Stillinger-Weber (force field) predicts that Cd2Zn2Te3Se (R3m, rhombohedral) has a shear modulus (Hill average) of 22.84 GPa, a Young's modulus (Hill average) of 59.56 GPa, an elastic constant C11 of 83.26 GPa, an elastic constant C12 of 35.19 GPa, an elastic constant C13 of 32.97 GPa and an elastic constant C33 of 86.81 GPa.

GGA-PBEsol predicts that Mg2CdZn3O6(10-10) surface (P31m, trigonal) (14.9 Å film) has an ionization energy of 5.74 eV.

AM05 predicts that the (110) surface of Li2AuGa (F-43m) (4.4 Å film) (remark: doubtful: it includes the strain energy of another functional's geometry) has a surface energy of 0.92 J/m².

r²SCAN gives MnFe3(010) surface (Cmmm, orthorhombic) (6.0 Å film) (remark: doubtful) a work function of 4.76 eV.

DFT-LDA predicts that Li2Zn2AsP (P-4m2) (remark: doubtful) has a static dielectric constant of 15.9.

DFT-LDA predicts that ordered CdSe0.5S0.5 (P-4m2, tetragonal) has a theoretical widest gap near the Fermi level of 0.484 eV and a theoretical gap between filled and empty levels of 0.484 eV.

GGA-PBE predicts that Ge substituting for Ga (site 3 of 5) in Ga5AlP3Sb3 (P3m1) (5% Ge) has a lattice constant a of 4.139 Å, a lattice constant c of 20.43 Å, a mean distance from the doped site to its 4 nearest neighbours of 2.594 Å and a change in volume per atom of 0.397 %.

GGA-PBE predicts that ordered Sn1.5Ge0.5C(11-20) surface (P3m1, trigonal) (7.6 Å film) has an ionization energy of 4.41 eV.